{"formula": "α-cristobalite SiO2(101) with 4.9 single silanols per nm²", "case": "surface O atom (bonded to Si, and to Hf of the adsorbate; 0.3 Å below the adsorbate-free surface's top heavy atom) beside the adsorbed product of the step O-HfCl3* + N2H4 → O-HfCl2(NHNH2)* + HCl (earlier: HfCl4 binds at O-H and loses Cl as HCl), coverage 0.61 per nm²", "xc": "r2SCAN on r2SCAN+rVV10 geometries", "remark": "the product may have lower forms", "ground-state QTAIM charge of O [e]": -1.45, "final-state Bader charge of O, including the core-hole charge [e]": -0.83}